1. rock-salt ScSb(111) [Fm-3m, #225], outermost layer a half layer of Sb, subsurface Sc: r2SCAN+rVV10 outer atoms move out from slab middle (Sb) 0.04 Å
2. YbPdIn2 [Cmcm], (010) surface, ending in Yb over 2 In: r2SCAN outer atoms move out from slab middle (Yb) -0.21 Å
3. Ba4Ir3TaO12 [R-3m], (10-14) surface, ending in half a plane of Ba2O2 over Ir: r2SCAN outer atoms move out from slab middle (O) 0.07 Å, outer atoms move out from slab middle (Ba) -0.28 Å
4. alpha-cristobalite SiO2(100), outermost layer O, subsurface Si: r2SCAN outer atoms move out from slab middle (O) -0.18 Å